| compound | symmetry | system | theory | remark | result |
|---|---|---|---|---|---|
| Ti2N | P42/mnm | dissolved Ru, rich limits set by the pure elements or spontaneous vacancies, ignoring other compounds | optB86b-vdW on r²SCAN geometries | the same calculation in r2SCAN missed its lab check | equilibrium activation energy for diffusion by the Ti vacancy mechanism, relative to its most stable site (Ti-rich limit) 6.22 eV; Q (V_Ti mechanism, equilibrium, N-rich, from the most stable site) 4.04 eV |
| pentatitanium trisilicide (Ti5Si3) | P63/mcm, No. 193 | dissolved Sn, Δμi ≤ 0 and vacancy E_f ≥ 0 as the only bounds on the rich limits, no limits from other compounds | optB86b-vdW on r²SCAN geometries | the same calculation in r2SCAN missed its lab check; this route is in doubt | equilibrium activation energy for diffusion by the Ti vacancy mechanism, relative to its most stable site (Ti-rich limit) 7.66 eV; Q (V_Ti mechanism, equilibrium, Si-rich, from the most stable site) 3.76 eV |
| TiN | Fm-3m | dissolved W, rich limits set by the pure elements or spontaneous vacancies, ignoring other compounds | RPBE on r²SCAN geometries | the same calculation in r2SCAN missed its lab check | equilibrium activation energy for diffusion by the Ti vacancy mechanism, relative to its most stable site (Ti-rich limit) 5.62 eV; Q (V_Ti mechanism, equilibrium, N-rich, from the most stable site) 3.85 eV |
| TiB2 | P6/mmm | dissolved Ru, rich limits set by the pure elements or spontaneous vacancies, ignoring other compounds | optB86b-vdW on r²SCAN geometries | the same calculation in r2SCAN missed its lab check; may not be converged with the cell's size; this route is in doubt | equilibrium activation energy for diffusion by the Ti vacancy mechanism, relative to its most stable site (Ti-rich limit) 10.20 eV; Q (V_Ti mechanism, equilibrium, B-rich, from the most stable site) 6.91 eV |
| titanium disilicide (TiSi2) | Fddd, No. 70 | dissolved Co, Δμi ≤ 0 and vacancy E_f ≥ 0 as the only bounds on the rich limits, no limits from other compounds | optB86b-vdW on r²SCAN geometries | the same calculation in r2SCAN missed its lab check; this route is in doubt | equilibrium activation energy for diffusion by the Ti vacancy mechanism, relative to its most stable site (Ti-rich limit) 8.77 eV; Q (V_Si mechanism, equilibrium, Ti-rich, from the most stable site) 1.95 eV; Q (V_Ti mechanism, equilibrium, Si-rich, from the most stable site) 5.94 eV; equilibrium activation energy for diffusion by the Si vacancy mechanism, relative to its most stable site (Si-rich limit) 4.08 eV |